DFT results

Formula, Symmetry, Case, Method, Remark, Result
extra Co atom in H-free amorphous silicon oxycarbide with 9% C, -, "charge +1 e, most stable site in each amorphous cell, cell-averaged", DFT (r2SCAN), the glass is a bond-switching model, Bader charge of Co 0.83 e; net spin moment 2 μB
bare (0001)-oriented cobalt surface, -, "surface Co atom (bonded to 9 Co, and to O and C of the adsorbate; 0.1 Å above the adsorbate-free surface's top heavy atom; one of 3 alike) beside intact adsorbed W(CO)6, adsorption density 1.19 nm⁻²", r²SCAN on r²SCAN+rVV10 geometries, "at best metastable, as a reacted form is lower", "Bader charge of Co (ground state) 0.17 e; Bader charge of Co (with the core hole, counting its charge) 0.04 e; local spin moment of Co (ground state) 1.83 μB; local spin moment of Co (with the core hole) 0.50 μB"
pristine NiSi(010) in the Pnma setting with b as the smallest lattice parameter, -, "Co atom (bonded to 5 C and Co) of intact adsorbed dicobalt hexacarbonyl tert-butylacetylene, adsorption density 0.44 nm⁻²", r²SCAN on r²SCAN+rVV10 geometries, "the thin slab distorts; the surface is metastable, as it has a lower form; partly dissociated, with a bond stretched by over 18%; a bond of the surface opens", "Bader charge of Co (ground state) 0.54 e; Bader charge of Co (with the core hole, counting its charge) 0.39 e; adsorbate's gain of Bader electrons with the core hole (which overstates the charge transfer) 0.87"
interstitial Co in amorphous MgSiO3, -, "defect charge 0, ensemble average over cells", DFT (r2SCAN), a learned potential made the glass, Bader charge of Co (at the transition state of migration) 0.16 e; net spin moment (at the transition state of migration) 1 μB; distance from Co to its nearest atom (at the transition state of migration) 1.92 Å; strain energy of the glass (at the transition state of migration) 2.12 eV
ruthenium monosilicide, Pm-3m, Co interstitial, DFT (r2SCAN), a structure wasn't relaxed in its final electronic state, Bader charge of Co -0.95 e; magnetic moment of Co 0 μB; relaxation volume 20.0 Å³; shortest Co-Si distance 2.03 Å; shortest Co-Ru distance 2.08 Å
interstitial Co in amorphous Na2Si2O5, -, "defect charge +2, ensemble average over cells", DFT (r2SCAN), a learned potential made the glass, Bader charge of Co (at the transition state of migration) 1.33 e; net spin moment (at the transition state of migration) 3 μB; distance from Co to its nearest atom (at the transition state of migration) 1.95 Å; strain energy of the glass (at the transition state of migration) 4.38 eV
IrSi, Pnma, "Co migration by the vacancy mechanism, on Si's site, paired with a vacancy of Si, axes b < a < c", DFT (r2SCAN), -, Bader charge of Co (in the lowest state) 0.53 e; magnetic moment of Co (in the lowest state) 2.16 μB; relaxation volume (in the lowest state) -3.3 Å³; shortest Co-Ir distance (in the lowest state) 2.47 Å; shortest Co-Si distance (in the lowest state) 2.59 Å
Ta5N6, P63/mcm, Co interstitial, DFT (r2SCAN), -, Bader charge of Co 0.89 e; magnetic moment of Co 1.86 μB; relaxation volume 4.3 Å³; shortest Co-N distance 2.08 Å